r²SCAN predicts that an O atom (bonded to 2 In and 2 Zn; 3.70 Å from the defect) at an O vacancy holding two H (charge +2; as one H on metal and a hydroxyl; the missing O was bonded to 2 In, 1 Ga and 1 Zn; nearest metals In at 2.0 Å, Zn at 2.1 Å, Ga at 2.3 Å, In at 2.8 Å and Zn at 3.2 Å) in amorphous InGaZnO4 (a-InGaZnO4) (remark: such values missed their lab check; a learned potential made the glass) has a quadrupole coupling C_Q of ¹⁷O of -3.07 MHz and a field-gradient asymmetry η of 0.56.